Simulation summary

1. bare, unpassivated (001) surface of the monoclinic polymorph of HfO₂, N atom (in C2H6N; bonded to 2 C, and to Hf of the surface) of reacted SiH(NMe2)3 (split into C4H13N2Si (on Hf and O) and C2H6N (on Hf)), adsorption density 0.95 nm⁻²: r2SCAN ΔSCF on r2SCAN+rVV10 geometries (remark: its lab check passed, but had no case like this; the surface is metastable, as it has a lower form; other products may be lower) N 1s BE (vs. E_vac of the adsorbate-free surface, one-point calibration to experiment) 402.99 eV